Simulation summary

| Formula | Theory | Remark | Result |
|---|---|---|---|
| melt-quenched amorphous Ge23Sb18Si18Se41 | r2SCAN+rVV10 | a learned potential made the glass; this method failed its lab check; its conductivities tend to be low | Allen–Feldman thermal conductivity κAF at T = 600 K 0.161 W/mK |
| melt-quenched amorphous As32Se68 | r2SCAN+rVV10 | a learned potential made the glass; this method failed its lab check; its conductivities tend to be low | Allen–Feldman thermal conductivity κAF at T = 100 K 0.135 W/mK; Allen–Feldman thermal conductivity κAF at T = 150 K 0.143 W/mK; Allen–Feldman thermal conductivity κAF at T = 200 K 0.147 W/mK; Allen–Feldman thermal conductivity κAF at T = 250 K 0.148 W/mK; Allen–Feldman thermal conductivity κAF at T = 400 K 0.151 W/mK; Allen–Feldman thermal conductivity κAF at T = 500 K 0.151 W/mK |